DFT results

LuCuSSe [P3m1] | GGA-PBEsol | lowest optical-branch frequency at the BZ center (negative for an imaginary mode) 79.98 cm⁻¹ | Tr(κL)/3 at 300 K 4.947 W/m·K | κL (⊥ c, 300 K) 5.558 W/m·K | lattice thermal conductivity parallel to c (300 K) 3.725 W/m·K | average κL at 300 K (isotopically pure) 4.966 W/m·K
Mn3Pd [Pm-3m] | GGA-PBEsol | average volume per atom 11.4 Å³/atom